With PBEsol, we obtain for layered hexagonal (held flat) GaN with Be on 12.5% of the cation sites and Hf on 12.5% of the cation sites (stress-free, one quasi-random Ga36Be6Hf6N48 cell) (remark: not checked against measurements) an energy relative to the wurtzite-type (B4) structure of 307.1 meV per formula unit.
Calculations on the point defect Ta_i in C-type lanthanum(III) oxide with HSE06 (remark: a lower state may be missing; this method missed its lab check) yield a q_max (stable charge states) of 5 e and a lower limit of the stable charge states of -1 e.
With r2SCAN, we obtain for an O atom (bonded to 2 In and 2 Ga at 1.87 to 2.47 Å) in amorphous InGaO_x (In/Ga = 2/1) (quenched, defect-free, sample ID 3) (remark: such values missed their lab check; a learned potential made the glass; the sign means little, as η is near 1) a ¹⁷O C_Q of 3.41 MHz and a η_Q of 1.
With r2SCAN+rVV10, we obtain for AlEt3 adsorbed on fluorinated bixbyite Y2O3(111), with 3.1 bridging F per nm² (adsorbed as the whole molecule, 0.52 per square nanometre) an adsorbate net charge from Bader analysis of 0.03 e and an E_vac(after adsorption) − E_vac(before adsorption) of 0.22 eV.
With HSE06, we obtain for Ga on Hf's site next to Ti on Hf's site in HfZrO4 [Pc] (polar orthorhombic phase, Hf and Zr in alternate (001) planes, charge 0, spin 1/2, about C1 symmetry, nucleus: O with 2 Hf at 2.06 to 2.13 Å and 1 Zr at 2.17 Å, 4.77 Å from the atom with the most spin) (remark: a lower, rearranged state exists) a ¹⁷O principal hyperfine coupling constant (smallest in magnitude) of -0.46 MHz, a ¹⁷O HFC principal value A_ii (second largest in magnitude) of -0.62 MHz, an oxygen-17 hyperfine interaction tensor eigenvalue farthest from zero of -15.5 MHz and a core-polarization contribution to the ¹⁷O isotropic hyperfine coupling constant of 4.13 MHz.
With DD-r2SCAN, we obtain for interstitial W in α-Al2O3 [R-3c] (net spin 1 μB at charge +3 and 2 μB at charge +2, in a metastable form at charge +3) (remark: one charge is never the lowest (negative U); the same atoms are lower as another defect; such barriers missed their lab check, and real ones can be far lower) a non-radiative hole-capture barrier by Marcus theory, starting from charge state +2 of 1.77 eV.
Calculations on the reaction AlH(dmap)* → AlH* + dmap* on Al/Cu-terminated θ-CuAl2(101) (dmap: 1-dimethylamino-2-propoxide) with harmonic transition-state theory on RPBE//rev-vdW-DF2 (remark: the surface itself rearranges; DFT didn't follow the whole path) yield a log10(k_f/s⁻¹) at 200 °C of 0.3, a log10(k_f/s⁻¹) at 300 °C of 2.4, a log10(k_f/s⁻¹) at 400 °C of 3.9 and a common logarithm of the rate constant of the back reaction in s⁻¹ per site, at 300 °C and unit coverages of 7.8.
Calculations on the Al_Si-As_Si complex in α-quartz silicon dioxide (total magnetic moment 0 μB for q = 0 and 1 μB for q = -1) with HSE06 (remark: one charge is never the lowest (negative U); such values missed their lab check) yield a reorganization energy in charge state 0, from the optimized geometry of charge state -1 of 2.86 eV, a Huang–Rhys factor in charge state 0, starting from the geometry of charge state -1 of 80, an effective phonon energy at charge 0, 0/-1 configuration coordinate of 33 meV, a reorganization energy in charge state -1, from the optimized geometry of charge state 0 of 2.35 eV, a Huang–Rhys factor in charge state -1, starting from the geometry of charge state 0 of 58 and an effective phonon energy at charge -1, 0/-1 configuration coordinate of 36 meV.
Calculations on Ga on Ge's site next to N on O's site in rutile GeO2 [P42/mnm] (charge +4, C1 symmetry, further mode above the host's phonon bands: the 3rd highest of 3, largest on an O with 3 Ge as neighbours) with r2SCAN yield a ν_harm of 887 cm^-1.
Calculations on a Zn atom (bonded to 4 O; 3.73 Å from the defect) at an O vacancy (charge 0; the missing O was bonded to 2 In and 2 Zn; nearest metals In at 1.8 Å, In at 1.9 Å, Zn at 2.0 Å, Zn at 2.6 Å and Ga at 3.7 Å) in amorphous In-Ga-Zn-O (In:Ga:Zn = 5:1:6) with HSE06 on r2SCAN geometries (remark: such values missed their lab check; a learned potential made the glass) yield a ⁶⁷Zn quadrupole coupling C_Q (eQV_zz/h) of 18.3 MHz.
With r2SCAN, we obtain for the point defect Bi_Mg in ordered Mg0.5Zn0.5O [Pmc21, #26] (chemically ordered alloy) a Q_Bader(Bi), q = +1 of 1.83 e.
Calculations on an O atom (bonded to 1 In, 1 Ga and 1 Zn; 2.83 Å from the defect) at an O vacancy holding one H (charge +1; as H on metal; the missing O was bonded to 2 In and 1 Ga; nearest metals Ga at 1.9 Å, In at 1.9 Å, In at 2.5 Å, Ga at 2.9 Å and Zn at 3.0 Å) in amorphous In-Ga-Zn oxide (In:Ga:Zn = 2:3:1) with LAK on r2SCAN geometries (remark: such values missed their lab check; a learned potential made the glass) yield a ¹⁷O C_Q of 5.45 MHz.
Calculations on Hf substituting for W in amorphous W50Si20N30 (avg. over sites) with RPBE on r2SCAN geometries (remark: not checked against measurements; a learned potential made the glass) yield an energy of substitution with Hf and W chemical potentials taken from the bulk elements of -1.51 eV.
With r2SCAN on r2SCAN+rVV10 geometries, we obtain for a surface N atom (bonded to 5 Ta, and to Ga of the adsorbate; 0.5 Å below the adsorbate-free surface's top heavy atom) beside intact adsorbed GaMe3 on distorted, bare (100) slab of cubic TaN (at a coverage of 0.65/nm²) (remark: the thin slab distorts; the surface is metastable, as it has a lower form) a Bader effective charge of nitrogen in the ground state of -1.79 e and a final-state partial charge on N from Bader analysis, including the charge of the core hole of -1.47 e.
With r2SCAN+rVV10//rev-vdW-DF2, we obtain for Mo((CH3)3CN)2(N(CH3)2)2* → Mo((CH3)3CN)2(CH3NCH2)(N(CH3)2)* + H* on Mo(110) at an Si precoverage of 14.3 nm⁻² (1.75 nm² of surface per periodic cell) (remark: the same calculation in rev-vdW-DF2 missed its lab check on clean surfaces' barriers; the clean surface's cell may differ in width) a ΔΔE_TS (covered − clean, each vs. gas phase) of 4.12 eV.
Calculations on a Zn atom (bonded to 4 O at 1.92 to 2.05 Å) (the higher in coupling of 2 such) in amorphous In-Ga-Zn-O (In:Ga:Zn = 1:1:4) (quenched, defect-free, sample ID 5) with HSE06 on r2SCAN geometries (remark: such values missed their lab check; a learned potential made the glass) yield a ⁶⁷Zn quadrupole coupling C_Q (eQV_zz/h) of 13.9 MHz.
Calculations on the reaction Si3H8* → SiH3SiH2* + SiH3* on Si-terminated Mo3Si(110) whose surface already holds 3.7 N(CH3)2 per nm² (1.35 nm² of surface per periodic cell) with RPBE//rev-vdW-DF2 (remark: not checked against measurements; the layer rearranges into a higher form than its reference, and a lower one may exist; an adsorbate has partly split; the search may have missed a lower arrangement of the layer) yield a reaction energy with each species adsorbed separately of -0.39 eV.
With TASK on r2SCAN geometries, we obtain for bulk BAs (F-43m) in which Si substitutes for 6.25% of the As (N_Si = 2.3×10²¹ cm⁻³) (neutral dopants arranged periodically, fixed undoped r2SCAN cell, without spin-orbit interaction) (remark: not checked against measurements) a dopant-induced VB edge shift (host-core reference) of 0.204 eV, a spectral weight retained by the valence band edge of 98 %, a Si character at the top of the valence band of 4.3 %, a CBM shift upon doping, with host-core alignment of 0.117 eV, a band-unfolding weight of the CBM state of 99 % and a Si-projected weight of the conduction-band edge of 2.3 %.
Calculations on C_Si at the Σ11 (113)[1-10] symmetric tilt grain boundary in CaF2-type NiSi2 (A = 0.72 nm² per solute) with RPBE (remark: not checked against measurements; the solute relaxes over 1 Å off that site) yield a segregation energy from its most stable form, off the lattice sites beside an empty Si site, in bulk NiSi2 (negative if bound) (most stable site) of -1.82 eV.
With r2SCAN, we obtain for Y-substituted wurtzite ZnO (cation-site fraction 4.17%) with compensating cation vacancies (cation-site fraction 2.08%) (zero pressure, one Zn45Y2O48 SQS) (remark: not checked against measurements) a piezoelectrically stiffened longitudinal sound velocity along the c axis of 6.34 km s⁻¹.
With RPBE on r2SCAN geometries, we obtain for Sb substituting for Ti in amorphous Ti42Si8N50 (avg. over sites) (remark: not checked against measurements; a learned potential made the glass) an energy of substitution with Sb and Ti chemical potentials taken from the bulk elements of 4.29 eV.
With PBEsol, we obtain for an individual S atom on an uncovered InP(110) substrate (remark: the same calculation in r2SCAN+rVV10 missed its lab check on barriers; probably depends on the cell's size) a ΔE_hop, second easiest direction of 0.801 eV.
Calculations on gaseous Hf(vinyl)(NMe2)3 (name: tris(dimethylamido)(vinyl)hafnium) with ωB97M-V//ωB97X-D3(BJ) yield a N(2p) character of the hole left by vertical ionisation of 67 %, a H(1s) character of the hole left by vertical ionisation of 17 %, a Hf(5d) character of the hole left by vertical ionisation of 7 %, a C(2p) character of the hole left by vertical ionisation of 6 % and an RMS radius of the orbital vacated by vertical ionization of 1.7 Å.
With HSE06, we obtain for an As dangling bond (backed by two Ga) with S in place of the As near the interface of Al2O3 on As-terminated GaAs(001) (0.7 Å beneath the top (001) surface of GaAs, As-terminated, in contact with Al2O3, interface 1) (remark: one site in one model; shallow levels aren't counted) a defect charge q stable over the whole GaAs bandgap of 0.00 e.
With LAK on r2SCAN geometries, we obtain for an In atom (bonded to 6 O; 3.50 Å from the defect) at an O vacancy holding two H (charge 0; as two H on metals; the missing O was bonded to 4 In; nearest metals In at 1.9 Å, In at 2.1 Å, In at 2.4 Å, In at 2.6 Å and In at 3.4 Å) in amorphous InZnO_x (In/Zn = 2/1) (remark: such values missed their lab check, which had only other elements; a learned potential made the glass; the sign means little, as η is near 1) a ¹¹⁵In quadrupolar coupling constant C_Q of 259 MHz.
With rev-vdW-DF2 with HSE06 band edges, we obtain for the point defect F_O in Zn2SnO4 (zinc orthostannate) [P4122, #91] (at the 8d position surrounded by 3 Zn and 1 Sn atoms at 2.04 Å on average, taking μ from the elemental phases) (remark: not checked against measurements) a defect formation energy E^f for a mid-gap Fermi level of -1.64 eV and a defect charge state q (E_F at midgap) of 1 e.
Calculations on TS2 for cleavage of the Si–O bond of the SiO2 model cluster SiF3-OSi(OH)3 by HF in water (1 further explicit water, etchant at 1 mol/L, associative path; at this point: H transfer) with B3LYP-D4/C-PCM yield a Si(central)–O(leaving) bond length of 1.800 Å and an abs(ν_imag) of 206 cm^-1.
Calculations on the second transition state in the aqueous oxidation of the Ge-Ge bond of Ge(GeH3)(OH)F-GeH3 (a cluster model of germanium) by peracetic acid (3 further explicit waters, etchant at 1 mol/L, multistep oxidation; at this point: Ge-O forms, Ge-Ge breaks, O-O breaks and H transfer) with B3LYP-D4/C-PCM yield a length of the Ge–Ge bond to the leaving group of 2.562 Å and an abs(ν_imag) of 490 cm^-1.
With LAK on r2SCAN geometries, we obtain for 4H-SiC:Pb (P63mc, [Pb] = 3.0×10²¹ cm⁻³, 6.25% of Si sites) (charge-neutral periodic doping, hexagonal site bonded to 4 carbon atoms, cell fixed to the undoped r2SCAN lattice, dopant site symmetry 3m, no spin-orbit interaction) (remark: not checked against measurements; another form is close in energy, and other methods may prefer it) a doping-induced shift of the fourth-lowest split conduction-band-edge level of 0.503 eV and a spectral weight of the fourth-lowest split conduction-band-edge level of 10 %.
Calculations on the elementary step *SiClCH3 → *SiCH3 + *Cl on the Si/Ti-terminated (131) facet of TiSi2 (C54 structure, a < b < c) with rev-vdW-DF2 (remark: not checked against measurements) yield a reaction energy with each species adsorbed separately of -0.97 eV.
With r2SCAN, we obtain for an unsupported nanowire of diameter 0.47 nm with its axis along [10-10], made of Al3 Ni2 [P-3m1, #164] (9 atoms per unit cell, composition Al5Ni4) (remark: not checked against measurements; partly reconstructed from the ideal cut; magnetic here, unlike the bulk, perhaps spuriously) an E − E_bulk per atom (0 K, μ of excess atoms set to that of metallic Ni) of 1.487 eV atom⁻¹ and a nominal-area surface energy γ (0 K, excess atoms at the chemical potential of bulk Ni metal) of 2.09 J/m^2.
With rev-vdW-DF2, we obtain for Rh(Me-amd)(CO)2* -> Rh(CH3NC(CH3)NCH2)(CO)2* + H* on Rh(111) with 7.6×10¹⁴ CO cm⁻² preadsorbed (1.57 nm² cell, Me-amd: N,N'-dimethylacetamidinate) (remark: this method missed its lab check on clean surfaces' barriers) an E_TS − E_IS, with the adsorbed reactant as initial state of 0.45 eV and a ΔΔE_TS (covered − clean, each vs. gas phase) of 0.68 eV.